With r2SCAN meta-GGA, we obtain for Mn3Ni (P63/mmc, no. 194) (remark: without LO-TO splitting) a top zone-centre optical mode of 301 cm-1.

With r²SCAN+rVV10, we obtain for RbEuSiS4 (P212121, no. 19) (remark: without LO-TO splitting) a top zone-centre optical mode of 541 cm-1.

With r2SCAN meta-GGA, we obtain for Ni2Zn3Ge (Fd-3m, no. 227) (remark: without LO-TO splitting) a top zone-centre optical mode of 303 cm-1.

With r2SCAN meta-GGA, we obtain for ScAlO3 perovskite (Pnma, no. 62) (remark: without LO-TO splitting) a top zone-centre optical mode of 728 cm-1.

With r2SCAN meta-GGA, we obtain for Au5Sn (R32, no. 155) (remark: without LO-TO splitting) a top zone-centre optical mode of 133 cm-1.

With r²SCAN+rVV10, we obtain for BaBiSe2F (P4/nmm, no. 129) (remark: has imaginary modes; without LO-TO splitting) a top zone-centre optical mode of 303 cm-1.

Calculations on Ba3Fe2RhO9 (P-3m1, no. 164) with r²SCAN+U (remark: without LO-TO splitting) yield a top zone-centre optical mode of 711 cm-1.

With r2SCAN meta-GGA, we obtain for YZr5O12 (P1) (remark: without LO-TO splitting) a top zone-centre optical mode of 715 cm-1.